DFT results

According to DFT (PBEsol), PdNi2Sn4 in #166 has a lowest optical phonon at the zone centre (negative if imaginary) of 82.14 cm⁻¹.
According to CHGNet 0.3.0 (machine-learned potential), Ta2Li in #11 (remark: doubtful: it relaxed to a cell whose proportions differ from the given one's by over 8%) has a lowest optical phonon at the zone centre (negative if imaginary) of 53.96 cm⁻¹.
According to hybrid DFT (HSE06), TaNbWC2 in #10 has a volume of 12 Å³ per atom.
According to DFT (PBEsol), AuCuGa2O4 in #187 (under an applied pressure of 8 GPa) has a volume of 11 Å³ per atom.
At the revTPSS level, Ra2ZnWO6 in Fm-3m (remark: doubtful: it includes the strain energy of another functional's geometry) shows a formation energy of -2.4 eV per atom.
At the DFT (PBEsol) level, La2AgIn3 in #156 (under an applied pressure of 1.5 GPa) shows a volume of 26 Å³ per atom.
At the r2SCAN+D3(BJ) level, In2TeS4 in #12 (-2.25% equibiaxial strain in (001), other strain components zero) (remark: without LO-TO splitting) shows a highest zone-center phonon frequency of 359 cm⁻¹.
At the DFT (r2SCAN) level, VNi2Ag in #123 shows a volume of 13 Å³ per atom.
At the hybrid DFT (HSE06) level, Cs2Rb2Au2HCl in #10 shows a calculated band gap of 2.8 eV.
At the SOGGA level, CrSnO4 in #65 shows a net magnetic moment of 0.3 μB per atom.
At the OFR2 level, RuCo2Ag in #156 (under an applied pressure of 6 GPa) shows a density of states within about 0.2 eV of the Fermi level of 0.859 states/eV per atom, a mean Fermi velocity of 3.313 10⁵ m/s, a spin polarisation near the Fermi level of -8.40 % and a largest spin moment on one atom of 1.731 μB.
According to DFT (r2SCAN), HfZr2Ti3N6 in C2/m has a density of 7.592 g/cm³, a mean distance to the nearest neighbour of 2.178 Å, a lattice constant a of 5.418 Å, a lattice constant b of 9.385 Å, a lattice constant c of 5.377 Å and a β of the conventional cell of 109.6 °.
At the MACE-MPA-0 (machine-learned potential) level, BaCaCu2AsP in C2/m (remark: without LO-TO splitting) shows a highest zone-center phonon frequency of 267 cm⁻¹.
According to HISS, Ti3ReCo2 in #123 has a density of states within about 0.2 eV of the Fermi level of 0.431 states/eV per atom.
According to AM05, CdSc2Se4 in P-42m has a mean electronic relative permittivity of 6.131, a long-wavelength refractive index (mean over directions) of 2.476 and a birefringence (extraordinary less ordinary index) of -0.056.
According to SCAN, NaGaGeS4 in I-4 has a formation energy of -0.8 eV per atom.
According to vdW-DF-cx, Zr2Te in #164 has a volume of 24 Å³ per atom.
According to hybrid DFT (HSE06), PtNiGe in P4/nmm has a volume of 13 Å³ per atom.
According to PET-OMat-S+D3(BJ) (machine-learned potential), HgMg3Se3Te in #156 (+2.4% (11-20) biaxial strain) (remark: without LO-TO splitting) has a highest zone-center phonon frequency of 288 cm⁻¹.
At the hybrid DFT (HSE06) level, ordered AlAs0.2Sb0.8 in #160 (+3% strain along [1-100], no Poisson relaxation) shows a lowest optical phonon at the zone centre (negative if imaginary) of 41.46 cm⁻¹.
At the hybrid DFT (HSE06) level, CdZn2Ga in #123 shows a density of states within about 0.2 eV of the Fermi level of 0.227 states/eV per atom, an elastic constant C11 of 51.70 GPa, an elastic constant C12 of 55.92 GPa, an elastic constant C13 of 37.73 GPa, an elastic constant C33 of 174.7 GPa and an elastic constant C44 of 33.20 GPa.
At the PBEsol+D3 level, CsCuCdS2 in #67 (lattice fixed to that of CsCuCdSe2) shows a calculated band gap of 1.6 eV.
According to DFT (PBEsol), Rb2NaInI4 in #10 (-0.75% (100) biaxial strain) has a lowest optical phonon at the zone centre (negative if imaginary) of 23.26 cm⁻¹, a mean electronic relative permittivity of 3.786 and a long-wavelength refractive index (mean over directions) of 1.946.
According to DFT (PBEsol), delafossite PdCoO2 in #166 has a density of states within about 0.2 eV of the Fermi level of 0.172 states/eV per atom.